First-principles data

ordered Mg0.4Hg0.2Zn0.4Te (R3m) was studied in DFT (PBEsol), where its average electron effective mass equals 0.07 m₀.
Within DFT (PBEsol), Li2NaF3 (Immm) is found to have an average electron effective mass of 0.67 m₀.
Within PBEsol+D3, ordered LiBeP0.5Sb0.5 (P4mm) (remark: doubtful) is found to have an average electron effective mass of 0.31 m₀.
SiC3O8 (C2) was studied in HSE06 hybrid DFT, where its average electron effective mass equals 0.73 m₀.